First-principles data

- adsorbate-free Au(111) surface, ordered monolayer of the phosphonic acid C18H39O3P (R-PO(OH)2 → RPO3H* + ½ H2, R = octadecyl), Γ = 3.92 molecules nm⁻², 2/cell: rev-vdW-DF2 (remark: this kind of calculation missed its lab check; such tilts were far too large; without the herringbone reconstruction) average tilt of the tails away from the perpendicular to the surface 48 °